{"formula": "CdHgTe₂ (112̄0) surface", "sg": "P3m1, #156", "case": "film thickness 6.9 Å", "xc": "r²SCAN", "ionization potential [eV]": 5.52}
{"formula": "Cr₃AlO₄Cl₄", "sg": "Amm2, #38", "case": "free-standing 2D crystal, 1L", "xc": "DFT-LDA", "remark": "doubtful", "ionization potential [eV]": 5.75}
{"formula": "zinc-blende AlP", "sg": "F-43m", "case": "(110) surface, 11.6 Å film", "xc": "GGA-PBE", "ionization potential [eV]": 5.77}
{"formula": "RuTe₂", "case": "slab model of the (010) surface, t ≈ 13 Å, outermost Te atoms replaced with S", "xc": "GGA-PBEsol", "ionization potential [eV]": 4.87}
{"formula": "Li₄BaP₂ (110) surface", "sg": "I4₁/amd, #141", "case": "film thickness 8.2 Å", "xc": "GGA-PBEsol", "ionization potential [eV]": 3.37}
{"formula": "BAs", "sg": "P6̄m2, #187", "case": "free-standing 2D crystal, 4 monolayers", "xc": "r²SCAN", "remark": "doubtful", "ionization potential [eV]": 5.22}
{"formula": "CdPbO2", "sg": "P4mm", "case": "sheet, 4 layers", "xc": "rev-vdW-DF2", "remark": "doubtful", "ionization potential [eV]": 3.56}
{"formula": "GaAlN2", "sg": "Cm", "case": "(010) surface, 7.9 Å film", "xc": "GGA-PBEsol", "ionization potential [eV]": 5.78}
{"formula": "YNbO₄ (001) surface", "sg": "P2/c, #13", "case": "film thickness 5.3 Å", "xc": "r²SCAN", "ionization potential [eV]": 7.55}
{"formula": "PdS2", "case": "sheet", "xc": "GGA-PBEsol", "ionization potential [eV]": 5.57}
{"formula": "Ga₄AlAs₅ (112̄0) surface", "sg": "Cm, #8", "case": "film thickness 6.0 Å", "xc": "MS2", "ionization potential [eV]": 5.29}
{"formula": "InAlPAs (112̄0) surface", "sg": "R3m, #160", "case": "film thickness 6.1 Å", "xc": "DFT-LDA", "ionization potential [eV]": 5.52}
{"formula": "zinc-blende SiGe (110) surface", "sg": "F4̄3m, #216", "case": "5.9-Å-thick slab passivated with hydrogen", "xc": "r2SCANh", "ionization potential [eV]": 5.16}
{"formula": "BiSb₃Se₂Te₄", "case": "free-standing 2D crystal", "xc": "GGA-PBE", "ionization potential [eV]": 5.12}
{"formula": "InAlN₂", "case": "slab model of the (010) surface, around 12 Å in thickness, indices relative to the ordered structure's axes, outermost In exchanged for Y", "xc": "GGA-PBEsol", "ionization potential [eV]": 3.07}
{"formula": "SiGe₃H", "case": "free-standing 2D crystal, H → Cl in the outermost H layer", "xc": "vdW-DF", "ionization potential [eV]": 5.81}
{"formula": "Ga₂Al₃P₃As₂ (100) surface", "sg": "Imm2, #44", "case": "film thickness 5.9 Å", "xc": "GGA-PBE", "ionization potential [eV]": 5.45}
{"formula": "monoclinic ZrO₂ (100) surface", "sg": "P2₁/c, #14", "case": "film thickness 15.2 Å", "xc": "r²SCAN", "ionization potential [eV]": 7.54}
{"formula": "GaAlInP₃ (112̄0) surface", "sg": "P3m1, #156", "case": "film thickness 7.9 Å", "xc": "r2SCAN+D3(BJ)-ATM", "ionization potential [eV]": 5.68}
{"formula": "CsRbH₂ (112̄0) surface", "sg": "R3̄m, #166", "case": "film thickness 6.6 Å", "xc": "HSE06@PBE", "ionization potential [eV]": 3.64}
{"formula": "GaAlPSb (112̄0) surface", "sg": "P3m1, #156", "case": "film thickness 4.1 Å", "xc": "PBE+D3(BJ)", "ionization potential [eV]": 5.44}
{"formula": "stishovite (SiO₂)", "case": "(110) facet, film thickness 8.9 Å", "xc": "HSE06@PBE", "ionization potential [eV]": 9.09, "observed": "SiO2 (amorphous): ionisation energy = 9.4 eV"}
{"formula": "rutile ZnF₂ (110) surface", "sg": "P4₂/mnm, #136", "case": "film thickness 6.7 Å", "xc": "GGA-PBE", "ionization potential [eV]": 8.34}
{"formula": "CrBr₂", "sg": "C2/m, #12", "case": "free-standing 2D crystal, 4 monolayers", "xc": "r2SCAN+rVV10", "remark": "not the ground state", "ionization potential [eV]": 5.25}